According to HSE06, N-decorated O vacancy near the interface of amorphous SiO2 on amorphous InGaZnO4 (a-InGaZnO4 side of interface 1, d = 3.3 Å) (remark: one site in one model; one charge is only metastable; the glass itself may hold the carrier; the passivant doesn't stay bonded at the defect; includes a wider rearrangement of the stack; an unsure charge correction; this method missed its lab check) has an ε(+5/+4) − E_VBM, a-InGaZnO4 of 3.24 eV.